Computed values

At the r²SCAN with HSE06 band edges level, a selenium-on-arsenic antisite defect in CdAl4As4Se in R3m, no. 160 (site 3a at 0 0 0.05) shows an E(+/0) - E_VBM of 2.19 eV and an E_CBM - E(+/0) of 0.04 eV. According to r²SCAN+rVV10 with HSE06 band edges, hydrogen at the tellurium position in ZnTe has an E(+/−) - E_VBM of 1.28 eV, an E_CBM - E(+/−) of 1.04 eV, an E(−/2−) - E_VBM of 1.73 eV, an E_CBM - E(−/2−) of 0.59 eV, an E(2−/3−) - E_VBM of 2.30 eV and an E_CBM - E(2−/3−) of 0.02 eV. At the r²SCAN with HSE06 band edges level, carbon at the oxygen position in Ba3Te2O9 in P6_3/mmc, no. 194 (site 6h at 0.86 0.71 0.25) shows a N_unpaired (q = +4) of 0.00, a N_unpaired (q = +2) of 0.00, a N_unpaired (q = +1) of 1 and a N_unpaired (q = 0) of 0.00. According to r²SCAN+rVV10, the (-112) surface of Ge4Se3S in P-1, no. 2 (terminated by 2 Se over Se, from the bulk band edges) has an electron affinity (EA) of 4.2 eV.